* Ca3AsP2 (P-62m, #189): DFT-HSE06 theoretical largest gap near E_F 0.930 eV, theoretical E_LUMO − E_HOMO 0.930 eV
* ordered Ge0.75Si0.25 (Cmcm, #63), neutral silicon-on-germanium antisite defect (next to 4 Ge), 32-atom cell: DFT-PBEsol theoretical E_LUMO − E_HOMO 0.162 eV
* Ba2N2F (C2/c, #15): DFT-PBEsol V/N 19.1 A^3/atom
* TaFe4Zn (F-43m, #216), neutral nitrogen interstitial, 24-atom cell, from the pure elements: DFT-PBEsol E_form 0.91 eV
* TaMoS3Se (R3m, #160), bromine-for-selenium substitution, 1 in 4: OFR2 (remark: doubtful: it includes the strain energy of another functional's geometry) ΔE_sub 0.50 eV
* Sc3IrGa3 (C2/m, #12): DFT-HSE06 DOS near E_F (about ±0.4 eV) 0.467 states/eV per atom
* Ti8C2N3 (C2/m, #12): PET-OMAD-S (machine-learned potential) V/N 11.6 A^3/atom
* ZnAl2GeN4 (I-42m), Bi substituting for Zn, 1 in 5: DFT (LDA) theoretical largest gap near E_F 1.536 eV, theoretical E_LUMO − E_HOMO 0.000 eV
* SrZn3Ga9 (P-1), neutral Ga vacancy (6-fold site), 26-atom cell: DFT-PBEsol DOS near E_F (about ±0.4 eV) 0.368 states/eV per atom
* Y3PdCu2(101) slab (P4/mmm, #123), 9.8 Å film: DFT-HSE06 (remark: doubtful: it includes the strain energy of another functional's geometry) surface formation energy 1.32 J/m²
* Nb2VMo(110) slab (Fm-3m, #225), 4.5 Å film: DFT-r2SCAN mean nearest-neighbour distance 2.598 Å, vertical distance between the film's topmost and bottommost nuclei 2.179 Å, shortest nearest-neighbor distance 2.597 Å
* ZrSn3Te7S (Pm, #6): rev-vdW-DF2 mean S–neighbor distance (3 nearest neighbors) 2.666 Å, mean Te–neighbor distance (3 nearest neighbors) 3.012 Å